DFT results

AuLa4PbPt2 (Pmm2) / HSE06 (remark: doubtful: it includes the strain energy of another functional's geometry) / formation energy referenced to the Pmm2 phases of La4Au3Pb and La4Pt3Pb 13.82 meV/atom